formula; case; theory; remark; ZPE contribution to Ea (from the adsorbed state) [eV]; ZPE(TS) − ZPE(separated reactants) [eV]; ΔZPE of adsorption prior to reaction [eV]; ZPE(separated products) − ZPE(separated reactants) [eV]
α-cristobalite SiO2(101) with 4.9 single silanols per nm²; "reaction La-O-H* + InMe3 → La-O-InMe2* + CH4 (next cycle's ligand exchange; following O-H* + LaCp3 → O-La(C5H5)2* + CpH and then O-La(C5H5)2* + H2O → O-La(C5H5)(OH)* + CpH and then O-La(C5H5)(OH)* + H2O → O-La(OH)2* + CpH; the grafted La is bonded to two O and two OH of the surface), 1.63 nm² cell"; r2SCAN+rVV10; "the reference surface relaxed to a lower form; the starting fragment isn't quite the equation's"; -0.07; -0.07; 0.00; 0.01